{"compound": "amorphous mixed oxide of indium, gallium and zinc in the atomic proportions 3:2:1", "system": "Ga atom (bonded to 4 O at 1.81 to 1.86 Å), defect-free, quenched sample 3", "method": "LAK on r2SCAN geometries", "remark": "such values missed their lab check; a learned potential made the glass", "⁷¹Ga quadrupolar coupling constant C_Q [MHz]": -12.3}
{"compound": "gas-phase proton-transfer reaction GeCl(OCH₃)₃ + CH₃OH → Ge(OCH₃)₄ + HCl", "method": "ωB97X-D3(BJ)", "entropy of activation at 298 K with respect to the free reactants (singlet channel, 1 bar standard state) [J/(mol K)]": -176.6, "ZPE(TS) − ΣZPE(isolated reactants) for the singlet path [kJ/mol]": 2.4}
{"compound": "polar orthorhombic Hf₀.₅Zr₀.₅O₂(111) thin film (space group Pca2_1) with platinum (111) top and bottom electrodes shorted together", "system": "6 cation planes thick, ordered alloy, fcc Pt strained to fit the film, abrupt single-domain model, polarization counted from cubic fluorite, with Al in place of all the outermost cations and 1/2 O removed for each outermost cation at its top interface, polarized toward the top interface", "method": "PBEsol on r2SCAN+rVV10 geometries", "remark": "the same calculation in HSE06 missed its lab check; an electrode reconstructed", "E_C − E_F at the interface that the polarisation points away from [eV]": 2.13, "n-type Schottky barrier with polarisation pointing towards the interface [eV]": 2.56, "p-type SBH (polarization away from the interface) [eV]": 1.90, "E_F − E_V at the interface that the polarisation points towards [eV]": 1.48}
{"compound": "Al₂O₃/Al₀.₂₅Ga₀.₇₅N(0001) stack", "system": "O atom (bonded to 3 Al at 1.75 to 1.89 Å; 1.9 Å from the defect's centre; 3.0 Å into the amorphous Al2O3 from the interface at the Ga face (0001) of Al0.25Ga0.75N) at an O vacancy (charge +2; 2.7 Å into the amorphous Al2O3 from the interface at the Ga face (0001) of Al0.25Ga0.75N) in a stack", "method": "PBEsol ΔSCF on HSE06 geometries", "remark": "atoms' shifts narrowly missed their lab check; one small model of the interface; the glass has partly ordered", "ΔE_B(O 1s) referenced to the average line position inside the a-Al₂O₃ layer without the defect [eV]": 1.15, "initial-state term of the O 1s XPS chemical shift, measured from the mean peak position within the amorphous Al₂O₃ layer of the model without the defect [eV]": 1.17, "ΔBE(O 1s), final-state component, w.r.t. avg. BE inside defect-free a-Al₂O₃ [eV]": -0.02}
{"compound": "V_O with added H near the a-HfO₂/a-SiO₂ interface (model 2)", "system": "0.3 Å into the amorphous HfO2 from interface 1", "method": "HISS", "remark": "one site in one model; the passivant doesn't stay bonded at the defect; an unsure charge correction; the same calculation in HSE06 missed its lab check", "E_t − E_v (+3/+1), a-HfO₂ [eV]": 3.25}
{"compound": "amorphous oxide of Ga and Zn in the atomic ratio 2:1", "system": "O atom (bonded to 1 Ga and 2 Zn at 1.78 to 1.98 Å), defect-free, quenched sample 7", "method": "LAK on r2SCAN geometries", "remark": "such values missed their lab check; a learned potential made the glass", "C_Q(¹⁷O) [MHz]": 4.90}
{"compound": "Ge (germanium)", "system": "Al–S defect pair (Al_Ge–S_Ge), net spin 1 μB at charge 0 and 0 μB at charge -1", "method": "DD-r2SCAN", "remark": "it has rearranged away from the named sites; one vibration describes it poorly; such values missed their lab check", "effective phonon energy ħΩ in charge state 0, along the 0/-1 configuration coordinate [meV]": 12, "HR factor, q = -1, starting at the q = 0 geometry": 15, "effective phonon energy ħΩ in charge state -1, along the 0/-1 configuration coordinate [meV]": 13}
{"compound": "amorphous oxide of Ga and Zn in the atomic ratio 5:1", "system": "Ga atom (bonded to 4 O at 1.80 to 1.94 Å), defect-free, quenched sample 8", "method": "LAK on r2SCAN geometries", "remark": "such values missed their lab check; a learned potential made the glass", "⁷¹Ga quadrupolar coupling constant C_Q [MHz]": 17.8}